DFT results

DFT-r2SCAN gives Cl substituting for Si at the coincidence interface of Si-terminated CoSi2(111) with bcc Ta(110) (lowest-energy site, 1 solute per 1.22 nm², 5:8 coincidence of surface cells, 24.7° rotation, Ta strained 0.5% and -1.5%) (remark: an idealized interface, with no sites tried inside the Ta) a shortest Cl-Co distance from the solute of 2.15 angstrom, a shortest Cl-Ta distance from the solute of 2.36 angstrom, a shortest Cl-Si distance from the solute of 2.70 angstrom, a Q<sub>Bader</sub>(Cl solute) of -0.73 e and a Voronoi volume of the Cl solute of 14.4 Å^3.